Calculated properties

Li/Ga co-substituted wurtzite ZnO with cation-site fractions of 25% Li and 25% Ga, 0 GPa, one Zn24Li12Ga12O48 quasirandom supercell, lowest of the unconstrained ferroelectric switching paths found, 48 formula units
functional: HSE06 on r2SCAN+rVV10 geometries
remark: not checked against measurements
ferroelectric switching barrier: 36.9 meV per formula unit

Pca2₁ HfO2 with 6.25% Tb on cation sites, compensated by vacancies on 1.56% of O sites, zero stress, one Hf30Tb2O63 SQS supercell, coherent switching path through the t-phase
functional: HSE06 on r2SCAN+rVV10 geometries
remark: not checked against measurements; the tetragonal structure is distorted
ferroelectric switching barrier: 63.0 meV per formula unit

wurtzite-type ZnO with cadmium substituted on 8.33% of the cation sites, (0001) layer under equibiaxial strain of -2%, one Zn44Cd4O48 special quasi-random cell, domain-wall-free polarity inversion through the h-BN-like layered structure
functional: PBEsol
remark: not checked against measurements
ferroelectric switching barrier: 319.5 meV per formula unit
end-point energy difference of the switching path (final minus initial) at fixed dopant arrangement: 0.0 meV per formula unit
switched charge density along c divided by two (Ps): 92.4 μC/cm²

Pca2₁ ZrO2 with 6.25% Ca on cation sites, compensated by vacancies on 3.12% of O sites, (111) epitaxial film, biaxial strain of 0%, alloy modelled by one Zr30Ca2O62 SQS, spatially uniform switching by oxygen transit through the metal planes, via Pbcm
functional: HSE06 on r2SCAN+rVV10 geometries
remark: not checked against measurements; the polar phase is strongly distorted
ferroelectric switching barrier: 179.1 meV per formula unit

wurtzite Al0.75Sc0.25N with Be on 8.33% of the cation sites and O on 8.33% of the anion sites, unstressed, one Al32Sc12Be4N44O4 SQS, uniform polarity inversion across the flat-layer hexagonal state
functional: PBEsol
remark: not checked against measurements
ferroelectric switching barrier: 83.5 meV per formula unit
end-point energy difference of the switching path (final minus initial) at fixed dopant arrangement: 0.8 meV per formula unit
switched charge density along c divided by two (Ps): 112.7 μC/cm²

polar orthorhombic (Pca21) ZrO2 with Al on 6.25% of the cation sites and Ta on 6.25% of the cation sites, (001) film at -2% biaxial strain, one quasi-random Zr28Al2Ta2O64 cell, uniform polarization reversal with the polar and spacer layers swapping roles
functional: r2SCAN
remark: not checked against measurements
ferroelectric switching barrier: 44.7 meV per formula unit
end-point energy difference of the switching path (final minus initial) at fixed dopant arrangement: 9.8 meV per formula unit
switched charge density along c divided by two (Ps): 53.9 μC/cm²

Be/Ge co-substituted wurtzite AlN with cation-site fractions of 16.7% Be and 16.7% Ge, 0 GPa, one Al32Be8Ge8N48 quasirandom supercell, lowest of the unconstrained ferroelectric switching paths found, 48 formula units
functional: PBEsol
remark: not checked against measurements
ferroelectric switching barrier: 87.6 meV per formula unit

Pca2₁ ZrO2 with 6.25% V on cation sites and 3.12% N on anion sites, zero stress, one Zr30V2O62N2 SQS supercell, coherent switching path through the t-phase
functional: PBEsol
remark: not checked against measurements
ferroelectric switching barrier: 46.3 meV per formula unit
end-point energy difference of the switching path (final minus initial) at fixed dopant arrangement: 9.5 meV per formula unit
switched charge density along c divided by two (Ps): 49.9 μC/cm²

polar o-ZrO2 with 12.5% of the cations replaced by Ce, (001) epitaxial film, biaxial strain of -2%, alloy modelled by one Zr28Ce4O64 SQS, spatially uniform switching where the spacer layers turn polar and the polar layers turn into spacers
functional: r2SCAN+rVV10
remark: not checked against measurements
ferroelectric switching barrier: 25.4 meV per formula unit
end-point energy difference of the switching path (final minus initial) at fixed dopant arrangement: 6.8 meV per formula unit
switched charge density along c divided by two (Ps): 53.0 μC/cm²

wurtzite-type Al0.67Sc0.33N with yttrium substituted on 16.7% of the cation sites, (0001) thin film, +1% epitaxial strain, one Al24Sc16Y8N48 SQS supercell, lowest unconstrained path found for ferroelectric switching of 48 f.u.
functional: LDA
remark: not checked against measurements
ferroelectric switching barrier: 31.9 meV per formula unit

Mg/W co-substituted wurtzite AlN with cation-site fractions of 37.5% Mg and 12.5% W, unstressed, one Al24Mg18W6N48 SQS, uniform polarity inversion across the flat-layer hexagonal state
functional: HSE06 on r2SCAN+rVV10 geometries
remark: not checked against measurements; an electronic state is unsure; a structure wasn't relaxed in its final electronic state; a structure has almost no gap, so the k-mesh may be too coarse; sensitive to the k-mesh or electronic state
ferroelectric switching barrier: 49.2 meV per formula unit

polar o-Hf0.5Zr0.5O2 with 12.5% of the cations replaced by Ti, (001) epitaxial film, biaxial strain of 0%, alloy modelled by one Hf14Zr14Ti4O64 SQS, spatially uniform switching where the spacer layers turn polar and the polar layers turn into spacers
functional: r2SCAN
remark: not checked against measurements
ferroelectric switching barrier: 41.5 meV per formula unit
end-point energy difference of the switching path (final minus initial) at fixed dopant arrangement: -0.8 meV per formula unit
switched charge density along c divided by two (Ps): 46.3 μC/cm²

Ga-doped wurtzite ZnO with Ga on 4.17% of cation sites and charge-compensating vacancies on 2.08% of cation sites, 0 GPa, one Zn45Ga2O48 quasirandom supercell, lowest of the unconstrained ferroelectric switching paths found, 48 formula units
functional: r2SCAN+rVV10
remark: not checked against measurements
ferroelectric switching barrier: 53.7 meV per formula unit

Sr/Sn co-substituted wurtzite AlN with cation-site fractions of 25% Sr and 25% Sn, 0 GPa, one Al24Sr12Sn12N48 quasirandom supercell, lowest of the unconstrained ferroelectric switching paths found, 48 formula units
functional: r2SCAN+rVV10
remark: not checked against measurements
ferroelectric switching barrier: 40.7 meV per formula unit

Ca/Hf co-substituted wurtzite GaN with cation-site fractions of 16.7% Ca and 16.7% Hf, (0001) thin film, -2% epitaxial strain, one Ga32Ca8Hf8N48 SQS supercell, lowest unconstrained path found for ferroelectric switching of 48 f.u.
functional: LDA
remark: not checked against measurements
ferroelectric switching barrier: 72.4 meV per formula unit

wurtzite GaN with Mg on 16.7% of the cation sites and Ta on 8.33% of the cation sites, stress-free, one quasi-random Ga36Mg8Ta4N48 cell, lowest unconstrained path found for polarization reversal in 48 formula units
functional: r2SCAN+rVV10
remark: not checked against measurements
ferroelectric switching barrier: 105.1 meV per formula unit